rev-vdW-DF2 predicts that CH3CH(O)CH2NCH2 adsorbed on δ-Ni2Si(100) (b < a < c setting) with Ni termination has a shortest bond from adsorbate N to surface Ni of 1.93 Å, a shortest bond from adsorbate O to surface Si of 1.72 Å, a shortest bond from adsorbate O to surface Ni of 2.12 Å, a longest C-N bond length within the adsorbate of 1.47 Å, a longest C-C bond length within the adsorbate of 1.54 Å and a C-O bond length within the adsorbate of 1.44 Å.
RPBE predicts that atomic N adsorbed on clean Ni(111) (coverage of 1.20 nm⁻²) has a shortest bond from adsorbate N to surface Ni of 1.76 Å.